First-principles data

a dangling bond on an O atom bonded to three Hf, near the interface between amorphous HfO2 and 1L MoS2 (a-HfO2 side of interface 2, d = 1.5 Å) was studied in HISS (remark: one site in one model; the defect moves or rebonds away from this site; the same calculation in HSE06 missed its lab check), where its transition level above valence band of monolayer MoS2 (+1/-1) equals 0.66 eV.